Calculated properties

Within r2SCAN+U, Cs4Pb3PuBr12 (C2/m) is found to have a local magnetic moment on Pu of 5.51 μ_B.

Am2Ge2O7 (Fd-3m) was studied in DFT (r2SCAN), where its local magnetic moment on Am equals 5.24 μ_B.

K3Sr2AmO6 (C2/m) was studied in DFT (r2SCAN), where its local magnetic moment on Am equals 4.08 μ_B.

Within DFT (r2SCAN), MgMnCr2Se6 (R3) is found to have a local magnetic moment on Mn of 3.47 μ_B.